First-principles data

- bare rutile TiO2(110), O atom (in ClMoO2; bonded to Mo, and to Ti of the surface) of reacted MoO2Cl2 (split into ClMoO2 (on O and Ti) and Cl (on Ti)), coverage 0.87 per nm²: r2SCAN+rVV10 (remark: other products may be lower) r(O-Mo) 1.75 Å, adsorbate–surface O–Ti bond length 2.10 Å, height above the topmost non-hydrogen atom of the adsorbate-free surface 0.8 Å